First-principles data

[r²SCAN+U] K₂LiVCl₆ (Fm3̄m): zz component of the K electric-field-gradient tensor in its principal axis system = 0.082 ×10²¹ V/m², K quadrupolar asymmetry parameter ηQ = 0.01, absolute value of eQV_zz/h at the potassium nucleus = 0.120 MHz, highest ν_NQR(K) = 0.060 MHz, zz component of the Li electric-field-gradient tensor in its principal axis system = 0.00 ×10²¹ V/m², zz component of the V electric-field-gradient tensor in its principal axis system = 7.37 ×10²¹ V/m²
[r²SCAN+rVV10] C24H18CuN8O2 (P-1): absolute value of eQV_zz/h at the oxygen nucleus = 11.1 MHz, highest ν_NQR(O) = 3.29 MHz
[HSE06] C₄O₈N₈Cl₄ (P2₁/c): computed lowest direct bandgap = 2.62 eV, computed band gap in the presence of spin-orbit coupling = 2.60 eV
[r2SCAN] RbMg(CO₃)F (P6̄2m): zz component of the Rb electric-field-gradient tensor in its principal axis system = -2.74 ×10²¹ V/m², Rb quadrupolar asymmetry parameter ηQ = 0.02, absolute value of eQV_zz/h at the rubidium nucleus = 8.86 MHz, highest ν_NQR(Rb) = 4.43 MHz, zz component of the Mg electric-field-gradient tensor in its principal axis system = -1.11 ×10²¹ V/m², Mg quadrupolar asymmetry parameter ηQ = 0.25
[r2SCAN] SrGe₂O₅ (C2/c): computed bandgap = 3.21 eV
[r2SCAN] TlSrO2Cl (P21/m): computed lowest direct bandgap = 2.80 eV, computed band gap in the presence of spin-orbit coupling = 2.47 eV
[r2SCAN] HfTiPd₄Zn₂ (P4/mmm): Zn 3d orbital occupancy per atom = 10, DOS-weighted average of E − EF over occupied Zn 3d states = -7.35 eV
[r2SCAN] Lu5Ge3O (I4/mcm): Ge 4p orbital occupancy per atom = 3.2, DOS-weighted average of E − EF over occupied Ge 4p states = -2.62 eV, O 2p orbital occupancy per atom = 4.8, DOS-weighted average of E − EF over occupied O 2p states = -6.47 eV